DFT results

* α-AuSe: r2SCAN+SOC (remark: The undoped crystal's own electrons and holes change the coefficient by 10 μV/K or more up to 10²¹ per cm³ at 300 K, up to 10²¹ at 600 K and up to 10²¹ at 900 K, and the second set's often at heavier doping and lower temperature too. Those values, of which some even have their sign reversed, hang on the overlap, and on giving electrons and holes the same relaxation time. r2SCAN can close a real gap. HSE06 gives these bands no gap) intrinsic S at room temperature (DOS scattering model) -19 μV K⁻¹, intrinsic S at T = 600 K (DOS scattering model) -23 μV K⁻¹, intrinsic S at T = 900 K (DOS scattering model) -26 μV K⁻¹